compound; space group; system; method; remark; result
RhPS; P2₁3; -; r²SCAN; doubtful: two programs disagree under PBEsol; extinction coefficient at 589 nm 0.688
Ca₂AgCu₃P₄; P-4m2; -; LDA; doubtful; extinction coefficient at 589 nm 2.176
tetragonal tungstic oxide; P4/nmm; Fe on the W site (Fe_W), doped with 12.5% iron; r²SCAN; doubtful; extinction coefficient at 589 nm 0.304
VS; Pnma; -; PBEsol; doubtful: two programs disagree under PBEsol; extinction coefficient at 589 nm 3.285
Zn8SeTe7; Pmm2; -; M08-SO; doubtful; "extinction coefficient at 589 nm 0.000; extinction coefficient at 193 nm 1.619"
SrPbH₆; R-3; -; r²SCAN; doubtful: two programs disagree under PBEsol; extinction coefficient at 589 nm 0.462
Li₈Rh₄Al₃Ga; P-43m; -; SCAN+rVV10; doubtful; extinction coefficient at 589 nm 3.897
hafnium trialuminide; Fmmm; -; BEEF-vdW; doubtful; extinction coefficient at 589 nm 2.972
mercuric telluride; F-43m; Sb on the Hg site (Sb_Hg), doped with 25% antimony; WC+SOC; doubtful; "extinction coefficient at 589 nm 1.545; refractive index at 193 nm 1.290"
ZnCd7SeTe7; Pmm2; -; HSE06; doubtful; "extinction coefficient at 589 nm 0.231; extinction coefficient at 193 nm 1.868"
In₃AgGa₄S₈; P4/m; -; r²SCAN; doubtful; extinction coefficient at 589 nm 0.539
Pb2HfZrO6; R-3; -; ωB97X; -; "extinction coefficient at 589 nm 0.000; extinction coefficient at 193 nm 0.000"
TaTiNb₄Ge₄; P4/m; -; r²SCAN; doubtful: two programs disagree under PBEsol; extinction coefficient at 589 nm 3.206
Cd3HgS4; Pm-3m; -; r²SCAN; doubtful; extinction coefficient at 589 nm 0.140
Cu₃Au₂Sn; C2; -; PBEsol; doubtful: two programs disagree under PBEsol; "extinction coefficient at 589 nm 3.854; refractive index at 193 nm 1.408"
Pd₅Pt₇Al₄; Amm2; -; PBEsol; doubtful; "extinction coefficient at 589 nm 3.901; refractive index at 193 nm 1.726"
FeSi-type osmium monosilicide; P2₁3; -; HSE06; doubtful: two programs disagree under PBEsol; "extinction coefficient at 589 nm 0.637; refractive index at 193 nm 2.885"
ZrW₂MoSe₅S₃; Pm; -; rSCAN; doubtful; extinction coefficient at 589 nm 0.603
Si₂Sb₂Te₃S₃; P1; -; r2SCAN+D3(BJ); doubtful; extinction coefficient at 589 nm 1.404
Sn₄SO₇; R3; -; r²SCAN; doubtful; extinction coefficient at 589 nm 0.210
Ta₆OsRu; P4/mmm; -; r²SCAN; doubtful: two programs disagree under PBEsol; "extinction coefficient at 589 nm 3.256; extinction coefficient at 193 nm 3.094"
Y₂Cu₈AlGa₃; P-4m2; -; PBEsol; doubtful; extinction coefficient at 589 nm 3.336